{"formula": "CoNiCuAl2", "sg": "P3m1", "case": "+1.5% shear strain between [0001] and [1-100]", "xc": "EAM (force field)", "elastic strain energy [meV/atom]": 0.228, "tangential stress [GPa]": 0.331}
{"formula": "orthorhombic TlInZnSiTe₄", "sg": "I222", "case": "[100] axis strained uniaxially by +0.5%", "xc": "PBEsol", "elastic strain energy [meV/atom]": 0.123, "uniaxial stress (tension positive) [GPa]": 0.276}
{"formula": "trigonal sodium lithium tantalum sulfide (NaLiTa₂S₄)", "sg": "P3̄m1", "case": "under biaxial strain of -0.5% in the (0001) plane", "xc": "r2SCAN", "elastic strain energy [meV/atom]": 0.622, "average in-plane stress (tensile positive) [GPa]": -1.208}
{"formula": "Li2O", "sg": "Fm-3m", "case": "+1.6% biaxial strain in the (110) plane", "xc": "r²SCAN+D3(BJ)-ATM", "elastic strain energy [meV/atom]": 2.601, "average in-plane stress (tensile positive) [GPa]": 3.233}
{"formula": "anduoite (RuAs₂)", "case": "[001] axis strained uniaxially by +2%", "xc": "LDA", "elastic strain energy [meV/atom]": 4.521, "uniaxial stress (tension positive) [GPa]": 4.603}
{"formula": "AgCuCdSnSeS3", "sg": "P1", "case": "+1.5% biaxial strain in the (010) plane", "xc": "PBEsol", "elastic strain energy [meV/atom]": 2.333, "average in-plane stress (tensile positive) [GPa]": 1.083}
{"formula": "Fe3Al", "sg": "Fm-3m", "case": "+1.2% biaxial strain in the (111) plane", "xc": "PET-OMat-S (machine-learned potential)", "elastic strain energy [meV/atom]": 3.480, "average in-plane stress (tensile positive) [GPa]": 3.857}
{"formula": "Si2Ge3C", "sg": "Imm2", "case": "+1.5% shear strain between [010] and [100]", "xc": "HSEsol", "elastic strain energy [meV/atom]": 0.707, "tangential stress [GPa]": 0.862}
{"formula": "AcCuOTe", "sg": "P4/nmm", "case": "+2% biaxial strain in the (001) plane", "xc": "TM", "elastic strain energy [meV/atom]": 5.311, "average in-plane stress (tensile positive) [GPa]": 2.006}
{"formula": "trigonal GaAl₃As₂Sb₂", "sg": "P3m1", "case": "+2.25% shear, axes [0001] and [112̄0]", "xc": "LDA", "elastic strain energy [meV/atom]": 1.062, "tangential stress [GPa]": 0.602}
{"formula": "CaSnS2", "sg": "P4/mmm", "case": "+3% biaxial strain in the (001) plane", "xc": "BEEF-vdW", "elastic strain energy [meV/atom]": 15.60, "average in-plane stress (tensile positive) [GPa]": 3.191}
{"formula": "tetragonal barium indium oxide (Ba₃In₂O₆)", "sg": "I4/mmm", "case": "[110] axis strained uniaxially by -1%", "xc": "MACE-MPA-0 (machine-learned potential)", "elastic strain energy [meV/atom]": 0.811, "uniaxial stress (tension positive) [GPa]": -1.446}